rev-vdW-DF2 gives NiSBr (Pmmn) a lattice parameter a of 3.368 Å, a unit-cell parameter b of 4.726 Å, a c of 7.494 Å, a crystallographic density Dx of 4.750 g/cm3, an average nearest-neighbor distance of 2.293 Å and an average spacing between adjacent layers of 7.495 Å.
In experiments on Ti3C2Ge (P63/mmc), a = 3.08, c = 17.76 Å (MAX phase). r2SCAN gives Ti3C2Ge (P63/mmc) a lattice parameter a of 3.094 Å and a c of 17.81 Å.
PBE gives a vanadium substitutional on Zr in t-ZrO2 (1 in 8) a lattice parameter a of 3.613 Å, a c of 5.185 Å, a mean dopant–neighbour distance over the 4 closest atoms of 1.861 Å and a ΔV/V (per-atom volumes) of -2.329 %.
PBEsol gives Y2ScAlO6 (R-3) a lattice parameter a of 5.464 Å, a c of 13.04 Å, a crystallographic density Dx of 5.109 g/cm3, an average nearest-neighbor distance of 1.985 Å and a shortest interatomic contact of 1.906 Å.